First-principles data

Crystal	Case	Functional	Wiberg index of the scissile Si–Ge bond to the leaving group	IAO partial charge of the central Si [e]	net atomic charge of the leaving Ge from IAO population analysis [e]	Bond order (Wiberg) of the new Si–F linkage
INT1 for aqueous HF2⁻/NH4⁺-mediated Si–Ge cleavage in SiH(OH)2–GeH3 (SiGe cluster model)	3 further explicit waters, etchant at 1 mol/L, its parts already together, associative path; at this point: adduct	ωB97M-V/SMD//B3LYP-D4	0.89	1.30	0.12	0.41